compound  symmetry  case  method  surface energy [J/m2]
monoclinic Co3Si4  C2/m  (010) slab, Co3Si4 termination above Co3Si4  DFT-r2SCAN  1.95
NaBeB3O6  Pna21  (010) surface, ending in O over Be  DFT-r2SCAN  1.10
calcium ferrite-type SrSc2O4  -  (001) slab, O termination above SrO  DFT-r2SCAN  1.24
monoclinic La2SiO5  -  (10-1) slab, O termination above 2 O  DFT-r2SCAN  0.77